## W₂NiB₂ (010) (Immm), 4.5 Å film
HSE06 results
remark: doubtful: it includes the strain energy of another functional's geometry
surface energy σ: 3.3 J/m^2

## Nb2PtPd9 (P4/mmm), neutral Pd vacancy (site 3 of 4), 24-atom cell, from the pure elements
HSE06 results
remark: doubtful: it includes the strain energy of another functional's geometry
defect formation energy: 2.3 eV

## magnesium sulphate (MgSO₄) (I4₁/amd), (110) facet, 11.6 Å film
HISS results
ionisation energy: 10.1 eV

## MgHfZn₁₁ (P1̄)
OFR2 results
near-Fermi-level density of states (DOS, window half-width ≈ 0.4 eV): 0.227 states/eV per atom

## Ca₄AsS₂Cl (I4/mmm), silicon-on-arsenic substitution, 1 in 4
r²SCAN results
remark: doubtful
max. atomic spin moment ms: 0.443 Bohr magnetons

## MgHfBi (I4/mmm)
HSE06 results
near-Fermi-level density of states (DOS, window half-width ≈ 0.4 eV): 0.384 states/eV per atom
Voigt–Reuss–Hill shear modulus: 33.04 GPa
isotropic Young's modulus in the Voigt–Reuss–Hill (VRH) scheme: 84.92 GPa
c11: 100.8 GPa
c12: 50.59 GPa
c13: 40.89 GPa

## Ta3Al2C (P4132), Ni substituting for Al, 1 in 16
r²SCAN results
remark: doubtful
substitution energy E_sub: -0.5 eV

## Ge₃Si₂ (001) (I4₁/amd), 13.9 Å film, hydrogen-capped
optPBE-vdW results
EA: 3.9 eV

## Cu2Ni3Ge2 (R-3m), (10-11) surface, 10.1 Å film
LDA results
surface energy σ: 2.1 J/m^2

## SrCaInN (Cmcm), lead-on-calcium substitution, 1 in 8
SevenNet-l3i5 (machine-learned potential) results
substitution energy E_sub: 1.8 eV

## Ag₂In₂GeO₆ (C2/m), neutral indium vacancy, 33-atom cell, from the pure elements
PBEsol results
defect formation energy: 6.3 eV

## Na₂NiVF₇ (Imma), neutral vanadium vacancy, 44-atom cell, from the pure elements
r²SCAN+rVV10 results
remark: not the ground state
defect formation energy: 9.1 eV